We ran r2SCAN + transition-state theory on interstitial hydrogen in low-density amorphous InGaZnO4 (5.53 g/cm³) (168-atom sample no. 7) (remark: a learned potential made the glass; the activation energy is too high, to judge by measurements) and found that its common logarithm of the defect's effective diffusion coefficient in cm² s⁻¹, 100 °C, E_F = E_C, trapping at charge -1 included is -16.3, its common logarithm of the defect's effective diffusion coefficient in cm² s⁻¹, 200 °C, E_F = E_C, trapping at charge -1 included is -13.1, its common logarithm of the defect's effective diffusion coefficient in cm² s⁻¹, 300 °C, E_F = E_C, trapping at charge -1 included is -11.1 and its common logarithm of the defect's effective diffusion coefficient in cm² s⁻¹, 400 °C, E_F = E_C, trapping at charge -1 included is -9.6.
We ran HSE06 + transition-state theory with r2SCAN prefactors on interstitial H in amorphous Ga-Zn oxide (Ga:Zn = 1:1) (162-atom sample no. 4) (remark: a learned potential made the glass; the activation energy is too high, to judge by measurements) and found that its common logarithm of the defect's effective diffusion coefficient in cm² s⁻¹, 100 °C, E_F = E_C, trapping at charge -1 included is -17.6, its common logarithm of the defect's effective diffusion coefficient in cm² s⁻¹, 200 °C, E_F = E_C, trapping at charge -1 included is -14.2, its common logarithm of the defect's effective diffusion coefficient in cm² s⁻¹, 300 °C, E_F = E_C, trapping at charge -1 included is -12.0 and its common logarithm of the defect's effective diffusion coefficient in cm² s⁻¹, 400 °C, E_F = E_C, trapping at charge -1 included is -10.5.
We ran HSE06 + transition-state theory with r2SCAN prefactors on V_O in amorphous In-Ga-Zn-O (In:Ga:Zn = 3:1:2 at. ratio) (168-atom sample no. 2) (remark: a learned potential made the glass; not checked against measurements) and found that its defect diffusivity at 100 °C in charge state +2, as log10(D in cm²/s) is -21.5, its defect diffusivity at 200 °C in charge state +2, as log10(D in cm²/s) is -17.3, its defect diffusivity at 300 °C in charge state +2, as log10(D in cm²/s) is -14.7 and its defect diffusivity at 400 °C in charge state +2, as log10(D in cm²/s) is -12.8.
We ran HISS + transition-state theory with r2SCAN prefactors on oxygen vacancy (V_O) in amorphous indium zinc oxide with In:Zn = 1:3 (153-atom sample no. 4) (remark: a learned potential made the glass; not checked against measurements) and found that its defect diffusivity at 100 °C in charge state +2, as log10(D in cm²/s) is -18.2, its defect diffusivity at 200 °C in charge state +2, as log10(D in cm²/s) is -14.8, its defect diffusivity at 300 °C in charge state +2, as log10(D in cm²/s) is -12.6 and its defect diffusivity at 400 °C in charge state +2, as log10(D in cm²/s) is -11.1.
We ran HISS + transition-state theory with r2SCAN prefactors on V_O in amorphous In-Ga-Zn-O (In:Ga:Zn = 2:3:1 at. ratio) (174-atom sample no. 8) (remark: a learned potential made the glass; not checked against measurements; the highest saddle's energy is only estimated; corrected for the glass's own relaxation) and found that its defect diffusivity at 100 °C in charge state +2, as log10(D in cm²/s) is -19.4, its defect diffusivity at 200 °C in charge state +2, as log10(D in cm²/s) is -15.6, its defect diffusivity at 300 °C in charge state +2, as log10(D in cm²/s) is -13.0 and its defect diffusivity at 400 °C in charge state +2, as log10(D in cm²/s) is -11.3.
When an O vacancy in amorphous In-Ga-Zn oxide (In:Ga:Zn = 3:2:1) (mean over samples) is calculated with r2SCAN + transition-state theory (remark: a learned potential made the glass; not checked against measurements), the defect diffusivity at 100 °C in charge state +2, as log10(D in cm²/s) is -17.9, the defect diffusivity at 200 °C in charge state +2, as log10(D in cm²/s) is -14.4, the defect diffusivity at 300 °C in charge state +2, as log10(D in cm²/s) is -12.2 and the defect diffusivity at 400 °C in charge state +2, as log10(D in cm²/s) is -10.6.
We ran HISS + transition-state theory with r2SCAN prefactors on an O vacancy in amorphous In-Ga-Zn oxide (In:Ga:Zn = 1:3:6) (154-atom sample no. 1) (remark: a learned potential made the glass; not checked against measurements) and found that its defect diffusivity at 100 °C in charge state +2, as log10(D in cm²/s) is -28.3, its defect diffusivity at 200 °C in charge state +2, as log10(D in cm²/s) is -22.5, its defect diffusivity at 300 °C in charge state +2, as log10(D in cm²/s) is -18.8 and its defect diffusivity at 400 °C in charge state +2, as log10(D in cm²/s) is -16.2.
We ran HSE06 + transition-state theory with r2SCAN prefactors on interstitial H in amorphous In-Ga-Zn oxide (In:Ga:Zn = 1:4:1) (174-atom sample no. 7) (remark: a learned potential made the glass; the activation energy is too high, to judge by measurements) and found that its defect diffusivity at 100 °C in charge state +1, as log10(D in cm²/s) is -18.7, its defect diffusivity at 200 °C in charge state +1, as log10(D in cm²/s) is -15.2, its defect diffusivity at 300 °C in charge state +1, as log10(D in cm²/s) is -12.9 and its defect diffusivity at 400 °C in charge state +1, as log10(D in cm²/s) is -11.3.
We ran HISS + transition-state theory with r2SCAN prefactors on amorphous indium gallium zinc oxide (In:Ga:Zn = 5:1:3 in atomic ratio) with interstitial hydrogen (mean over samples) (remark: a learned potential made the glass; the activation energy is too high, to judge by measurements) and found that its defect diffusivity at 100 °C in charge state +1, as log10(D in cm²/s) is -21.2, its defect diffusivity at 200 °C in charge state +1, as log10(D in cm²/s) is -16.8, its defect diffusivity at 300 °C in charge state +1, as log10(D in cm²/s) is -14.0 and its defect diffusivity at 400 °C in charge state +1, as log10(D in cm²/s) is -12.1.
We ran HISS + transition-state theory with r2SCAN prefactors on H_i in a-Ga-Zn-O (Ga:Zn = 1:2) (156-atom sample no. 6) (remark: a learned potential made the glass; the activation energy is too high, to judge by measurements; a lower path may be missing) and found that its common logarithm of the defect's effective diffusion coefficient in cm² s⁻¹, 100 °C, E_F = E_C, trapping at charge -1 included is -22.8, its common logarithm of the defect's effective diffusion coefficient in cm² s⁻¹, 200 °C, E_F = E_C, trapping at charge -1 included is -18.2, its common logarithm of the defect's effective diffusion coefficient in cm² s⁻¹, 300 °C, E_F = E_C, trapping at charge -1 included is -15.2 and its common logarithm of the defect's effective diffusion coefficient in cm² s⁻¹, 400 °C, E_F = E_C, trapping at charge -1 included is -13.0.
We ran HSE06 (relaxed in HSE06) + transition-state theory with r2SCAN prefactors on H_i in a-Ga-Zn-O (Ga:Zn = 5:1) (174-atom sample no. 8) (remark: a learned potential made the glass; the activation energy is too high, to judge by measurements) and found that its common logarithm of the defect's effective diffusion coefficient in cm² s⁻¹, 100 °C, E_F = E_C, trapping at charge -1 included is -18.7, its common logarithm of the defect's effective diffusion coefficient in cm² s⁻¹, 200 °C, E_F = E_C, trapping at charge -1 included is -14.9, its common logarithm of the defect's effective diffusion coefficient in cm² s⁻¹, 300 °C, E_F = E_C, trapping at charge -1 included is -12.4 and its common logarithm of the defect's effective diffusion coefficient in cm² s⁻¹, 400 °C, E_F = E_C, trapping at charge -1 included is -10.7.
When oxygen vacancy (V_O) in amorphous indium gallium oxide with In:Ga = 1:2 (180-atom sample no. 1) is calculated with DD-PBE0 + transition-state theory with r2SCAN prefactors (remark: a learned potential made the glass; not checked against measurements; a lower path may be missing), the defect diffusivity at 100 °C in charge state +2, as log10(D in cm²/s) is -18.9, the defect diffusivity at 200 °C in charge state +2, as log10(D in cm²/s) is -14.8, the defect diffusivity at 300 °C in charge state +2, as log10(D in cm²/s) is -12.2 and the defect diffusivity at 400 °C in charge state +2, as log10(D in cm²/s) is -10.4.
We ran HISS + transition-state theory with r2SCAN prefactors on H_i in a-Ga-Zn-O (Ga:Zn = 2:1) (168-atom sample no. 8) (remark: a learned potential made the glass; the activation energy is too high, to judge by measurements) and found that its common logarithm of the defect's effective diffusion coefficient in cm² s⁻¹, 100 °C, E_F = E_C, trapping at charge -1 included is -28.7, its common logarithm of the defect's effective diffusion coefficient in cm² s⁻¹, 200 °C, E_F = E_C, trapping at charge -1 included is -22.7, its common logarithm of the defect's effective diffusion coefficient in cm² s⁻¹, 300 °C, E_F = E_C, trapping at charge -1 included is -18.9 and its common logarithm of the defect's effective diffusion coefficient in cm² s⁻¹, 400 °C, E_F = E_C, trapping at charge -1 included is -16.3.
When V_O in amorphous In-Ga-Zn-O (In:Ga:Zn = 1:1:2 at. ratio) (162-atom sample no. 1) is calculated with HSE06 + transition-state theory with r2SCAN prefactors (remark: a learned potential made the glass; not checked against measurements; corrected for the glass's own relaxation), the defect diffusivity at 100 °C in charge state +2, as log10(D in cm²/s) is -18.3, the defect diffusivity at 200 °C in charge state +2, as log10(D in cm²/s) is -14.9, the defect diffusivity at 300 °C in charge state +2, as log10(D in cm²/s) is -12.8 and the defect diffusivity at 400 °C in charge state +2, as log10(D in cm²/s) is -11.3.
We ran HSE06 + transition-state theory with r2SCAN prefactors on H_i in a-In-Ga-O (In:Ga = 1:5) (180-atom sample no. 7) (remark: a learned potential made the glass; the activation energy is too high, to judge by measurements) and found that its defect diffusivity at 100 °C in charge state +1, as log10(D in cm²/s) is -18.7, its defect diffusivity at 200 °C in charge state +1, as log10(D in cm²/s) is -14.9, its defect diffusivity at 300 °C in charge state +1, as log10(D in cm²/s) is -12.5 and its defect diffusivity at 400 °C in charge state +1, as log10(D in cm²/s) is -10.8.
When oxygen vacancy (V_O) in amorphous indium zinc oxide with In:Zn = 1:5 (150-atom sample no. 1) is calculated with HISS + transition-state theory with r2SCAN prefactors (remark: a learned potential made the glass; not checked against measurements; the highest saddle's energy is only estimated; corrected for the glass's own relaxation), the defect diffusivity at 100 °C in charge state +2, as log10(D in cm²/s) is -19.5, the defect diffusivity at 200 °C in charge state +2, as log10(D in cm²/s) is -15.7, the defect diffusivity at 300 °C in charge state +2, as log10(D in cm²/s) is -13.1 and the defect diffusivity at 400 °C in charge state +2, as log10(D in cm²/s) is -11.2.